orthorhombic BaSrMnTe3 (space group Cmcm) by r²SCAN+rVV10 -> effective mass of holes in the b direction 1.5 m₀, hole effective mass along a 4.0 m₀, hole effective mass along the c axis 5.2 m₀
monoclinic LiBa2B5O10 (space group P2_1/m) by r²SCAN -> effective mass of holes in the b direction 3.3 m₀, hole effective mass at 5 degrees from the crystallographic a direction 4.5 m₀, effective mass of holes at 5° to the ab-plane normal 16 m₀
rhombohedral LiAuF6 (space group R-3) by r²SCAN -> ab-plane hole mass 4.2 m₀, hole effective mass along the c axis 3.1 m₀
monoclinic NaCa2ScCl8 (space group P2/m) by r²SCAN+rVV10 -> hole effective mass m_h* at 10° to the [10−1] axis 5.0 m₀, hole effective mass m_h* at 7° to the [101] axis 9.2 m₀, effective mass of holes in the b direction 23 m₀
monoclinic CuPtCl4 (space group C2/c) by r²SCAN+rVV10 -> hole effective mass m_h* at 20° to the [10−1] axis 1.1 m₀, hole effective mass m_h* at 8° to the [101] axis 2.5 m₀, effective mass of holes in the b direction 3.6 m₀
TlFeNpO6 (space group P-31c) by r²SCAN -> ab-plane hole mass 22 m₀, hole effective mass along the c axis 22 m₀
tetragonal SrCu2F11 (space group I4/mcm) by r²SCAN -> ab-plane hole mass 3.4 m₀
CeGdO2Br2 (space group P4mm) by r²SCAN+rVV10 -> ab-plane hole mass 27 m₀
Ba3AgNb2O9 (space group C2/m) by r²SCAN -> hole effective mass m_h* at 21° to the [101] axis 0.93 m₀, effective mass of holes in the b direction 1.1 m₀, effective hole mass m_h parallel to [10−1] 20 m₀
monoclinic PbMgSn2Br8 (space group P2/m) by r²SCAN+rVV10 -> effective mass of holes at 21° to the ab-plane normal 0.41 m₀, hole effective mass at 21 degrees from the crystallographic a direction 1.7 m₀, effective mass of holes in the b direction 2.3 m₀
monoclinic RbSc5Se8 (space group C2/m) by r²SCAN+rVV10 -> hole band mass in a direction inclined at 7° to [001] 2.8 m₀, effective hole mass at right angles to that direction 0.42 m₀
triclinic NaCoHP2O7 (space group P1) by r²SCAN+U -> hole effective mass at 6 degrees from the crystallographic a direction 21 m₀, hole effective mass m_h* at 17° to the [01−1] axis 47 m₀
triclinic Ag2RuCl6 (space group P-1) by r²SCAN+rVV10 -> hole effective mass m_h* at 5° to the [10−1] axis 2.1 m₀, hole mass 21° off the (010) normal 2.8 m₀, hole effective mass m_h* at 3° to the [111] axis 25 m₀
orthorhombic LiCrSnS4 (space group Imma) by r²SCAN -> hole effective mass along a 1.1 m₀, hole effective mass along the c axis 7.6 m₀, effective mass of holes in the b direction 19 m₀
hexagonal Cs3Ti2Cl9 (space group P6_3/mmc) by r²SCAN+U+rVV10 -> ab-plane hole mass 20 m₀
monoclinic C16H16N2 (space group Cc) by r²SCAN+rVV10 -> hole effective mass m_h* at 2° from the (100) normal 2.7 m₀, effective mass of holes in the b direction 50 m₀